Simulation summary

HfZr2Se3Te3, free-standing 2D crystal | r²SCAN | density of states within about 0.4 eV of the Fermi level 0.156 states/eV per atom
MgHg3Se2Te2 (space group Cmm2) | HSE06 | computed widest gap near the Fermi level 0.639 eV | computed gap between filled and empty levels 0.639 eV
tetragonal Zr2Rh2Ag (space group P4/mbm), (100)-oriented surface, t_film = 7.5 Å | r2SCAN+SOC (remark: doubtful) | density of states within about 0.2 eV of the Fermi level 0.845 states/eV per atom
K2MnCl4Br2 (space group I4/mmm) | r2SCAN+rVV10 | largest spin moment on one atom 3.050 μB
Ni2Sn3, film with its surfaces parallel to the (0001) planes, thickness ≈ 12 Å | MGGAC (remark: doubtful) | density of states within about 0.2 eV of the Fermi level 0.444 states/eV per atom
monoclinic Ta2NbW2Mo4 (space group C2/m), (100)-oriented surface, t_film = 12.8 Å | r²SCAN | work function 4.23 eV
tetragonal RbBe4As3 (space group P4/mmm), neutral beryllium antisite on the arsenic site (8-fold site), 64-site supercell | r²SCAN | mean outward shift of the defect site's first shell of neighbours -0.220 Å | largest shift of a host atom 0.220 Å
rhombohedral La2NiZnO6 (space group R-3) | HSE06 | computed band gap 2.04 eV
tetragonal HfTiCu (space group P4/nmm), (110)-oriented surface, t_film = 4.3 Å | r²SCAN | computed band gap 0.00 eV
TaTi2C2Si (space group P-3m1), neutral Si-on-C antisite (next to 3 Ta and 3 Ti), 48-atom cell, from the pure elements | r²SCAN | formation energy 4.20 eV
MgZrSb, film with its surfaces parallel to the (100) planes, around 11 Å in thickness, indices relative to the ordered structure's axes, outermost Mg exchanged for In | HSEsol | density of states within about 0.2 eV of the Fermi level 0.407 states/eV per atom
Lu2Au2In (space group P4/mbm), (100) surface, 3.9 Å film | rMS-RPBEl (remark: doubtful: it includes the strain energy of another functional's geometry) | surface energy 1.21 J/m²